Compound & Space group & Case & Functional & Remark & Result \\
\hline
GaB3P4 & Amm2 & - & DFT (PBEsol) & - & theoretical VBM–CBM gap 0.00 eV \\
Pd3PtZn2 & P4/mmm & - & r2SCAN meta-GGA & - & bulk modulus 182 GPa \\
Co5GeSi4 & P4/m & (110) surface, 9.1 Å film & DFT (PBEsol) & - & theoretical VBM–CBM gap 0.00 eV \\
NiBa2B2O6 & C2/m & - & r2SCAN meta-GGA & - & a-axis length 9.311 Å; b-axis length 5.302 Å; lattice constant c 6.221 Å; mass per unit volume 5.522 g/cc; average nearest-neighbor distance 1.695 Å; ∠(a, c) of the conventional cell 118.0 deg \\
ZrBaP2 & R-3m & neutral lithium in an interstitial position, 28-atom cell & r2SCAN+SOC & doubtful: the average over energy may be far from the value at the Fermi level itself, and can even change the other way & DOS near EF (about ±0.4 eV) 0.165 states/eV per atom \\
TaNb2W8 & C2/m & - & DFT (PBEsol) & - & average volume per atom 16.1 Å³/atom \\
CoNiGe & Pmc21 & (100) surface, 9.4 Å film & PBEsol+DMFT & - & long-time d-shell moment in the paramagnet (maximum over sites) 0.920 Bohr magnetons; largest instantaneous d-electron local moment 1.605 Bohr magnetons; QP mass enhancement 2.194 \\
uranium(IV) oxide & Fm-3m & hydrogen on the oxygen site, 1 in 16 & HSE06 hybrid DFT & doubtful: the cells may be in different spin or electronic states, so their differences needn't come from the stated change & DOS near EF (about ±0.4 eV) 0.168 states/eV per atom; spin polarisation near the Fermi level 97.20 % \\
Zr2Ti2CN3 & R3m & (11-20) surface, 4.7 Å film & DFT (PBEsol) & - & surface energy γ 3.14 J/m^2 \\
PdPtRuTa & Pmmm & neutral oxygen in an interstitial position, 32-atom cell, from the pure elements & r2SCAN+D3(BJ)-ATM & - & formation energy 0.24 eV \\
MnFe5GeGa & Amm2 & - & r2SCAN meta-GGA & - & net magnetic moment μ 1.79 Bohr magnetons per atom \\
TiHf2Se3Te3 & P3m1 & phosphorus on the tellurium site (site 3 of 3), 1 in 12 & r2SCAN meta-GGA & - & DOS near EF (about ±0.4 eV) 0.194 states/eV per atom \\
B2CS & I-42d & - & r2SCAN meta-GGA & - & onset of the high-absorption region (α ≥ 10/μm) 4.330 eV; power reflection coefficient at 589 nm 22.97 %; RI at 589 nm 2.841; absorption index k at 589 nm 0.001; RI at 193 nm 4.334; absorption index k at 193 nm 1.623 \\
PtOF2 & Pca2_1 & - & r2SCAN+D3(BJ) & - & average volume per atom 11.4 Å³/atom \\
Ir4La3P4 & Immm & - & r2SCAN meta-GGA & - & a-axis length 4.106 Å; b-axis length 4.114 Å; lattice constant c 24.38 Å \\
NiFeY2Ge4 & Amm2 & - & r2SCAN meta-GGA & - & DOS near EF (about ±0.2 eV) 0.571 states/eV per atom \\